At the r2SCAN+rVV10 level, CsNdGeI6 [P312] shows an electron DOS effective mass of 3.0 m0, an electron effective density of states (Nc) at 300 K of 1.3e+20 cm^-3, a spacing of the two lowest CBs of 0.21 eV, a hole effective mass m_h* of 4.2 m0, a hole density-of-states effective mass of 4.7 m0 and a N_V (300 K) of 2.5e+20 cm^-3.
According to r2SCAN+rVV10, Cs3Ge2Br4Cl3 [Imm2] has an electron DOS effective mass of 0.95 m0, an electron effective density of states (Nc) at 300 K of 2.3e+19 cm^-3, a spacing of the two lowest CBs of 0.06 eV, a hole effective mass m_h* of 0.20 m0, a hole density-of-states effective mass of 0.54 m0 and a N_V (300 K) of 9.9e+18 cm^-3.